First-principles data

Task: estimate the DFT-r2SCAN result for ScTaNi2Sn2 [R3m].
Answer: shear elastic modulus 81.3 GPa, Young's modulus (Y) 202 GPa, ν 0.25, ρ_calc 8.84 g/cm^3, hydrostatic bulk modulus 132 GPa and universal anisotropy 0.02

Task: estimate the DFT-r2SCAN result for orthorhombic Co1 Ti1 V1 [#38].
Answer: optical dielectric constant (real part, 633 nm) 0.29 and imaginary relative permittivity (2nk) at 633 nm 31

Task: estimate the DFT-r2SCAN result for YCo4 [I4/mmm].
Answer: shortest Co–Co bond length 2.31 Å and nearest-neighbour bond length d(Y–Co) 3.03 Å

Q: What does r2SCAN+rVV10 give for trigonal Ba1 Ca2 Te3 [#164]?
A: The formation energy per atom is -2.0 eV/atom.